With optB88-vdW//r²SCAN+rVV10, we obtain for the reaction SiH2I2 → SiH2I* + I* at a full inhibitor layer of butanethiol (bound by BuSH → C4H9S* + ½ H2; 6.1 per nm²), less one molecule per cell, on clean W(110) surface (supercell area of 1.48 nm²) (remark: not checked against measurements; the inhibitors move aside, over an unknown barrier; the reference layer relaxed to a lower form; the top may be a constrained point on the way into the layer) an apparent activation energy relative to the separated reactants of -0.36 eV.

With optB88-vdW//r²SCAN+rVV10, we obtain for the reaction C3H4F3S* + H* → CF3C2H4SH at a full inhibitor layer of CF3C2H4SH (bound by CF3C2H4SH + OH* → C3H4SF3* + H2O; 3.3 per nm²) on amorphous HfO₂ with 6.7 OH/nm² (supercell area of 1.19 nm²) (remark: r2SCAN+rVV10 missed its lab check on layers' densities and losses; one patch of a glass that a learned potential made) a reaction energy to the adsorbed products of 0.91 eV, a reaction energy with products at infinite separation of 2.42 eV and an E_des of the gaseous product of 1.51 eV.

Calculations on the reaction Ru(EtCp)2 → C14H17Ru* + H* (by C-H scission, on the surface's metal atoms; Ru(EtCp)2 = bis(ethylcyclopentadienyl)ruthenium) at a full inhibitor layer of diethyl sulfide (bound by Et2S → C2H5S* + C2H5*; 2.2 per nm²), less one molecule per cell, on TiN(100) (clean surface) (1.78 nm² supercell, gas pressure 10 Pa) with transition-state theory on optB88-vdW//r²SCAN+rVV10 (remark: not checked against measurements; no saddle was found; the inhibitors move aside, over an unknown barrier; the products lie above the transition state; with estimated vibrations) yield a decadic logarithm of the reaction probability per incident molecule at 250 °C of -3.8.

Calculations on the reaction Ru(tmm)(CO)3 → Ru(tmm)(CO)2* + CO (Ru(tmm)(CO)3 = tricarbonyl(trimethylenemethane)ruthenium) at a full inhibitor layer of (dimethylamino)trimethylsilane (bound by SiMe3(NMe2) + H* → SiC3H9* + C2H7N; 2.5 per nm²), less one molecule per cell, on α-cristobalite SiO₂(101) with 4.9 Q³ silanols per nm² (1.63 nm² supercell, gas pressure 10 Pa) with transition-state theory on ωB97M-V//r²SCAN+rVV10 (remark: not checked against measurements; with estimated vibrations) yield a decadic logarithm of the rate coefficient in s⁻¹ for reaction out of the adsorbed state at 250 °C of -3.2.

Calculations on the reaction Hf(MeCp)2Me(OMe) → C14H19HfO* + H* (by C-H scission; Hf(MeCp)2Me(OMe) = methoxo(methyl)bis(methylcyclopentadienyl)hafnium) on clean Ru(0001) surface (supercell area of 1.01 nm²) with r²SCAN+rVV10 (remark: this method missed its lab check on barriers; crowded by its periodic images; other bonds change too) yield an apparent activation energy relative to the separated reactants of -2.33 eV.

With optB88-vdW//r²SCAN+rVV10, we obtain for the reaction [C7H5O2]* + HfCl4 → Cl* + [C7H5O2]HfCl3* at a full inhibitor layer of benzoic acid (bound by PhCOOH → C7H5O2* + ½ H2; 5.4 per nm²), less one molecule per cell, on clean Cu(111) surface (supercell area of 1.48 nm²) (remark: not checked against measurements) a reaction energy to the adsorbed products, relative to the separated reactants of -0.90 eV.

With r²SCAN+rVV10, we obtain for the reaction MoO2(acac)* + H2 → MoHO(OH)(acac)* on amorphous Si3N4 with 4.3 NH2 and 4.3 NH per nm², carrying the product of N-H* + MoO2(acac)2 → N-MoO2(acac)* + Hacac (supercell area of 2.33 nm²) (remark: its edge-sharing tetrahedra may be unusually reactive; one patch of a glass that a learned potential made; the precursor's own reaction is doubtful; the reference surface relaxed to a lower form; the slab has a lower form) an interatomic distance across the newly formed H–O bond in the relaxed product of 0.96 Å and an interatomic distance across the newly formed Mo–H bond in the relaxed product of 1.72 Å.

With transition-state theory on ωB97M-V//r²SCAN+rVV10, we obtain for the reaction O-H* + SiHCl3 → O-SiCl3* + H2 on amorphous Al₂O₃ with 7.2 OH/nm² (1.11 nm² supercell, gas pressure 10 Pa) (remark: r2SCAN+rVV10 missed its lab check on sticking probabilities; a higher saddle may lie on the way; includes a surface proton's move; one patch of a glass that a learned potential made; other bonds change too; the slab has a lower form) a log10 of the net turnover frequency in s⁻¹ at 150 °C, neglecting competing reactions of 0.8, a log10 of the net turnover frequency in s⁻¹ at 250 °C, neglecting competing reactions of 0.4, a log10 of the net turnover frequency in s⁻¹ at 350 °C, neglecting competing reactions of 0.1 and a log10 of the net turnover frequency in s⁻¹ at 450 °C, neglecting competing reactions of -0.1.